Calculated properties

Within strained cells' stresses (r2SCAN), AgZnGaS3 in Cm is found to have a longitudinal modulus used as AMSET input of 106 GPa.
S1 Se3 Zn4 in #121 (temperature: 600, bands: hse06, carriers: holes, doping: 19) was studied in strained cells' stresses (r2SCAN+rVV10), where its longitudinal modulus used as AMSET input equals 112 GPa.
Within strained cells' stresses (r2SCAN+rVV10), Cs2 O3 Sn2 in #62 is found to have a longitudinal modulus used as AMSET input of 31 GPa.
ZrS2 in P-3m1 was studied in strained cells' stresses (r2SCAN+rVV10), where its longitudinal modulus used as AMSET input equals 72 GPa.
Within strained cells' stresses (r2SCAN), Ba1 Ge2 O5 in #64 is found to have a longitudinal modulus used as AMSET input of 197 GPa.
Se1 Te2 Zn3 in #9 was studied in strained cells' stresses (r2SCAN), where its longitudinal modulus used as AMSET input equals 90 GPa.
Cu2 O7 Sr4 in #14 was studied in strained cells' stresses (r2SCAN+U), where its longitudinal modulus used as AMSET input equals 184 GPa.
Ag2 Hg1 Se4 Si1 in #121 was studied in strained cells' stresses (r2SCAN), where its longitudinal modulus used as AMSET input equals 72 GPa.